DFT results

We ran HSE06 on r²SCAN+rVV10 geometries on the HfSe2/In2Te3 heterobilayer with polar α-In2Se3-type In2Te3 ((toward HfSe2) minus (away from HfSe2) polarization, 2×2 on √3×√3 rotated by 30°, polar layer strained to fit) (remark: not checked against measurements) and found that its change in ΔE_V (E_V of HfSe2 minus E_V of the polar layer) is -1.015 eV, its shift of the HfSe2 conduction band minimum relative to that of the polar layer is -0.954 eV and its atom-averaged electrostatic potential shift, HfSe2 minus polar layer is 0.998 V.